compound	space group	experiment	functional	enthalpy of formation [eV per atom]
MnP-type NiGe	-	-	DFT (r2SCAN)	-0.26
SrAlO(BO3)	Cccm	-	DFT (r2SCAN)	-3.13
InSiS3	R-3	-	DFT (r2SCAN)	-0.73
ScPd3Sn	Cmcm	-	DFT (r2SCAN)	-0.81
stannite Cu2ZnGeSe4	-	-	DFT (r2SCAN)	-0.43
EuAl2S4	Fddd	-	DFT (r2SCAN)	-1.67
scheelite CaWO4	-	formation enthalpy -1645.2 kJ/mol (scheelite, 298 K)	r2SCANh	-2.85
W3TeO12	P1	-	r2SCAN+U	-1.90
DyNi2Ga	Pna21	-	DFT (r2SCAN)	-0.57
ordered FeGa0.25Al0.75	Pmmm	-	DFT (r2SCAN)	-0.22
Mn6RuRh	P4/mmm	-	DFT (r2SCAN)	-0.24
Th2C	R-3m	-	DFT (r2SCAN)	-0.27
AgAl3	Pmmn	-	DFT (r2SCAN)	-0.01
Na2ReBr6	R-3	-	r2SCAN+rVV10	-1.05
Th2OsBr2	R-3m	-	rev-vdW-DF2	-1.13
Ba8O7	Fm-3m	-	optB86b-vdW	-2.52
Au8GeS6	Pna2_1	-	DFT (r2SCAN)	-0.09
GaOF	Pmn2_1	-	DFT (r2SCAN)	-2.40
U3Co2Si7	Cmmm	-	DFT (r2SCAN)	-0.51
AgPN2	I-42d	-	hybrid DFT (HSE06)	-0.10
Zr2Ga3	Fdd2	-	r2SCAN+rVV10	-0.71
NbVB4	P6/mmm	-	DFT (r2SCAN)	-0.75
Y2Si	Cmcm	-	DFT (r2SCAN)	-0.62
Bi2MgTiO6	P2_1/c	-	DFT (r2SCAN)	-2.23
Lu2SiI2	R-3m	-	DFT (r2SCAN)	-1.23
rock-salt YbTe	-	-	DFT (r2SCAN)	-1.83
Sr2CaUO6	P2_1/c	-	DFT (r2SCAN)	-3.39
Nd5O4(TeO3)2Cl3	C2/m	-	r2SCAN+rVV10	-2.90
NaGdSe2	R-3m	-	DFT (r2SCAN)	-1.96
Li2Pt3Ge	R-3m	-	DFT (r2SCAN)	-0.62
descloizite (PbZnVO4(OH))	-	-	r2SCAN+U	-1.88
AgCuVO4	Pnma	-	DFT (r2SCAN)	-1.54